| Crystal | Symmetry | Theory | Formation energy from the elements [eV/atom] |
|---|---|---|---|
| ZrTi2Ni4Sb4 | I-42m | DFT (r2SCAN) | -0.65 |
| Ir$_4$Y$_3$P$_4$ | Immm, no. 71 | DFT (r2SCAN) | -1.27 |
| Sn$_4$Cu$_9$Sr | I4/mcm, no. 140 | DFT (r2SCAN) | -0.15 |
| SrGa3(BO3)4 | R32 | DFT (r2SCAN) | -2.39 |
| RuBi$_2$CaO$_6$ | C2, no. 5 | DFT (r2SCAN) | -1.61 |
| IrMg$_2$Ca | Pnma, no. 62 | DFT (r2SCAN) | -0.39 |
| Pt$_3$ZrCa$_2$Si$_4$ | P$\bar{4}$m2, no. 115 | DFT (r2SCAN) | -0.93 |
| Pt$_3$MgO$_6$ | Cmmm, no. 65 | DFT (r2SCAN) | -1.13 |
| Fe5Pt6Zn | C2/m | DFT (r2SCAN) | -0.38 |
| PdY$_3$O | Cmcm, no. 63 | DFT (r2SCAN) | -1.61 |
| AgCuSc | P4/mmm, no. 123 | DFT (r2SCAN) | -0.24 |
| AuNi$_4$Mn | F$\bar{4}$3m, no. 216 | DFT (r2SCAN) | -0.06 |
| EuSbO$_2$I | Cmcm, no. 63 | DFT (r2SCAN) | -2.02 |
| InPtEr | P$\bar{6}$2m, no. 189 | DFT (r2SCAN) | -1.14 |
| Sr5Cu2Zn | I4/mcm | DFT (r2SCAN) | -0.05 |
| ordered BaTe$_{0.25}$Se$_{0.75}$ | Pmmm, no. 47 | r2SCAN+rVV10 | -2.31 |